Simulation summary

| Formula | Space group | Case | Functional | Remark | K_0 [GPa] |
|---|---|---|---|---|---|
| CaHgGe | P63/mmc | - | DFT (PBEsol) | - | 65 |
| aluminium niobate | Cmcm, #63 | - | r2SCAN meta-GGA | - | 106 |
| Co2Pt5Ni5 | C2/m, #12 | - | EAM (force field) | - | 208 |
| CuAl3P2S2 | P-4m2, #115 | - | DFT (PBEsol) | - | 89 |
| Ba2NiAg3Si2 | P3m1 | on the lattice of Ba2NiCu3Si2 | r2SCAN meta-GGA | - | 100 |
| Ir8Ge | I4/mmm, #139 | - | PET-OMat-S (machine-learned potential) | - | 290 |
| CsPCl6 | F-43m, #216 | - | PET-OMat-S (machine-learned potential) | - | 5 |
| TiAg | P4/mmm, #123 | - | SG4 | - | 126 |
| ZrMnSb | P4/nmm | - | MACE-MPA-0 (machine-learned potential) | doubtful: it relaxed to a cell whose proportions differ from the given one's by over 8% | 98 |
| PtNi4 | Immm | - | EAM (force field) | - | 194 |
| CoSn | Pm-3m, #221 | - | vdW-DF-cx | - | 135 |
| Hf2PtNiSi2 | R3m, #160 | - | r2SCAN meta-GGA | - | 170 |
| ScInGaAlSe6 | R3, #146 | - | SevenNet-0+D3(BJ) (machine-learned potential) | - | 40 |
| BAl2Sb2As | P3m1, #156 | - | SevenNet-0 (machine-learned potential) | - | 61 |
| Cd4Sn2SeTe5 | P3m1, #156 | - | MACE-MPA-0 (machine-learned potential) | - | 44 |
| Pt5Cu | Amm2 | - | SevenNet-l3i5 (machine-learned potential) | - | 207 |
| Mg2Zn2S3Te | R3m, #160 | at the lattice parameters of Mg2Cd2S3Te | DFT (PBEsol) | - | 32 |
| AlGaN2 | P3m1, #156 | - | DFT (PBEsol) | - | 196 |
| In4AgAl3 | P4/mmm, #123 | - | r2SCAN meta-GGA | - | 59 |
| Sc2TaNbO8 | P2, #3 | - | SevenNet-l3i5 (machine-learned potential) | - | 169 |
| TiZnGa2 | P4/mmm, #123 | - | r2SCAN meta-GGA | - | 117 |
| MnAlSn | P4/nmm, #129 | - | PET-OMat-S (machine-learned potential) | - | 77 |
| Ba2CaMgCd2Sb2As2 | Cm, #8 | - | PET-MAD-S 1.6 (machine-learned potential) | - | 41 |
| Ti5W | Amm2, #38 | - | PET-OMat-S (machine-learned potential) | - | 120 |
| CaInAsSe | R3m | - | r2SCAN meta-GGA | - | 43 |
| MnPtSn | F-43m, #216 | at the lattice parameters of UPtSn | r2SCAN meta-GGA | - | 31 |
| BaCdH4F8 | F222 | - | SevenNet-0+D3(BJ) (machine-learned potential) | - | 47 |
| Ca3Zn2As4 | C2/m, #12 | - | r2SCAN meta-GGA | - | 57 |
| FeCoGa | P3m1, #156 | - | PET-OMat-S (machine-learned potential) | - | 164 |
| Zr3TiC2Pb2 | P3m1, #156 | - | r2SCAN meta-GGA | - | 125 |
| PdAuCu2In8 | I4/mmm, #139 | - | HSE06 hybrid DFT | - | 68 |
| C5H8BrIN2OSe | P-1, #2 | - | r2SCAN+D3(BJ) | - | 12 |